ordered RbAl0.25Ga0.75Si0.5Ge0.5 in Imm2 (+0.8% uniaxial strain parallel to [001]) was studied in r2SCAN, where its elastic strain energy equals 0.576 meV/atom and its uniaxial stress (tension positive) equals 0.768 GPa.
BaSrCa2P2O in I4mm (+1% uniaxial strain parallel to [001]) was studied in LDA, where its elastic strain energy equals 0.611 meV/atom and its uniaxial stress (tension positive) equals 0.900 GPa.
Within r2SCAN, PbSnSSe in P2/m (+0.8% biaxial strain in the (010) plane) is found to have an elastic strain energy of 0.941 meV/atom and a ⟨σ_∥⟩ (tension positive) of 0.713 GPa.
Within r2SCAN, ordered Cd0.2Zn0.8S0.6Te0.4 in R3m (-0.75% isotropic strain within the (11-20) plane) is found to have an elastic strain energy of 0.908 meV/atom and a ⟨σ_∥⟩ (tension positive) of -0.805 GPa.
Within N12, Be4Se3O in P-43m (-1% uniaxial strain parallel to [110]) is found to have an elastic strain energy of 0.868 meV/atom and a uniaxial stress (tension positive) of -1.921 GPa.
Within rigid-ion Morse (force field), α-SrSiO3 in C2/c (+3.6% isotropic strain within the (001) plane) is found to have an elastic strain energy of 6.627 meV/atom and a ⟨σ_∥⟩ (tension positive) of 1.826 GPa.
Cd2Zr3O8 in C2/m (-2.4% uniaxial strain parallel to [001]) was studied in PBEsol, where its elastic strain energy equals 4.390 meV/atom and its uniaxial stress (tension positive) equals -3.897 GPa.
ordered InP0.4As0.4Sb0.2 in Cm (+0.8% uniaxial strain parallel to [100]) was studied in PET-OMAD-S (machine-learned potential), where its elastic strain energy equals 0.500 meV/atom and its uniaxial stress (tension positive) equals 0.680 GPa.